Calculated properties

When an ultrathin sheet of InAuSe$_{2}$ in R3m, #160 (1 ML) is calculated with LDA, the mean density of states in a window of roughly ±0.2 eV centred on E$_{F}$ is 0.090 states/eV per atom. When a (11$\bar{2}$0) slab of molybdenum phosphide (MoP) in P6$_{3}$/mmc, #194 (12.9 Å thick) is calculated with GGA-PBE, the mean density of states in a window of roughly ±0.2 eV centred on E$_{F}$ is 0.590 states/eV per atom. We ran r²SCAN on a (010) slab of nisbite (nickel diantimonide) (6.4 Å thick) and found that its mean density of states in a window of roughly ±0.2 eV centred on E$_{F}$ is 0.840 states/eV per atom. We ran r²SCAN on TaTiCN in R3m, #160 and found that its mean density of states in a window of roughly ±0.2 eV centred on E$_{F}$ is 0.326 states/eV per atom and its mean Fermi velocity ⟨v$_{F}$⟩ is 6.804 10⁵ m/s. When a (001) slab of cadmium oxide (CdO) in Fm$\bar{3}$m, #225 (12.0 Å thick) is calculated with optB86b-vdW, the mean density of states in a window of roughly ±0.2 eV centred on E$_{F}$ is 0.061 states/eV per atom. We ran GGA-PBEsol on WGeSi (001) in Cmcm, #63 (4.6 Å thick) and found that its mean density of states in a window of roughly ±0.2 eV centred on E$_{F}$ is 0.878 states/eV per atom. We ran PW91 on fcc iron (001) in Fm$\bar{3}$m, #225 (5.2 Å thick) (remark: not the ground state) and found that its mean density of states in a window of roughly ±0.2 eV centred on E$_{F}$ is 0.985 states/eV per atom, its spin polarization near E$_{F}$ is -49.15 % and its maximum spin magnetic moment on a single atom is 2.716 μB. We ran PW91 on Ti$_{2}$CN in P4/mmm, #123 and found that its mean density of states in a window of roughly ±0.2 eV centred on E$_{F}$ is 0.319 states/eV per atom and its mean Fermi velocity ⟨v$_{F}$⟩ is 5.950 10⁵ m/s. When TiHf$_{2}$C$_{3}$ in P$\bar{3}$m1, #164 is calculated with GGA-PBEsol, the mean density of states in a window of roughly ±0.2 eV centred on E$_{F}$ is 0.146 states/eV per atom, the polycrystalline shear modulus in the Voigt-Reuss-Hill approximation is 183.5 GPa, the Hill Young's modulus E$_{H}$ is 441.8 GPa, the C11 is 488.1 GPa, the C12 is 122.9 GPa and the C13 is 135.5 GPa. When FeMn in P4/mmm, #123 is calculated with GGA-PBE (remark: doubtful), the mean density of states in a window of roughly ±0.2 eV centred on E$_{F}$ is 1.486 states/eV per atom and the mean Fermi velocity ⟨v$_{F}$⟩ is 3.259 10⁵ m/s. We ran PBE+D3(BJ) on a sheet of FeVS2Te2 in Cm (2 layers) and found that its mean density of states in a window of roughly ±0.2 eV centred on E$_{F}$ is 0.425 states/eV per atom, its spin polarization near E$_{F}$ is 0.77 % and its maximum spin magnetic moment on a single atom is 1.860 μB. When Nb2VCN2 in I4/mmm is calculated with GGA-PBEsol, the mean density of states in a window of roughly ±0.2 eV centred on E$_{F}$ is 0.575 states/eV per atom, the polycrystalline shear modulus in the Voigt-Reuss-Hill approximation is 159.2 GPa, the Hill Young's modulus E$_{H}$ is 397.8 GPa, the C11 is 563.4 GPa, the C12 is 271.1 GPa and the C13 is 95.85 GPa.